Q: What does TPSS give for tetragonal ScZn2Ga (P4/mmm)?
A: The formation energy per atom is -0.40 eV per atom.